1. Ca2MgPd (P4/mmm): r2SCAN meta-GGA real part of the dielectric function at 633 nm -9.1, optical dielectric constant (imaginary part, 633 nm) 5.4